First-principles data

Within r2SCAN+rVV10, the reaction La-O + NH3 → La-NH2 + H-O of one molecule with one La-O bond in amorphous LaAlO3 (at one 2.79 Å bond picked for a low transition state, with the attacked La bonded to 6 O, and the leaving O to 4 La at angles of 87°, 127° and 130° to the bond, at the transition state) (remark: a learned potential made the glass; other bonds change too; the attacked bond doesn't fully break) is found to have an attacked-La Bader charge of 2.12 e, an AIM charge on the departing oxygen atom of -1.37 e, a Bader charge q of the N from the incoming molecule of -1.54 e and a Bader effective charge of the H atom that undergoes transfer of 0.57 e.
The reaction La-O + H2O → La-OH + H-O of one molecule with one La-O bond in La2Si2O7 (amorphous) (at one 2.51 Å bond picked as typical, with the attacked La bonded to 7 O, and the leaving O to 1 Si and 2 La at angles of 97° and 136° to the bond, in the product) was studied in r2SCAN+rVV10 (remark: a learned potential made the glass; other bonds change too), where its attacked-La Bader charge equals 2.19 e, its AIM charge on the departing oxygen atom equals -1.50 e, its Bader charge q of the O from the incoming molecule equals -1.30 e and its Bader effective charge of the H atom that undergoes transfer equals 0.67 e.